DFT results

rearranged form of amorphous SiO2 with F, one impact of a neutral 25 eV Ar atom, incident along the normal, aimed at a point 0.1 Å from the highest Si atom, on a line that passes 0.89 Å from F 0.8 Å above the top and 0.10 Å from Si 0.4 Å below the top, slab at 0 K / r2SCAN molecular dynamics (remark: one trajectory, not a mean; a learned potential made the glass) / maximum F recoil energy in the slab 10.95 eV